DFT results

Formula & Space group & Case & Theory & Result \\
\hline
lithium formate monohydrate (LiCH$_{3}$O$_{3}$) & - & -1.5% (001) biaxial strain, out-of-plane dimension fixed & optB88-vdW & calculated band gap E$_{g}$ 5.20 eV \\
MgB$_{2}$H$_{8}$ & P4$_{2}$nm, No. 102 & - & r2SCAN+D4 & V/N 8.3 Å³/atom \\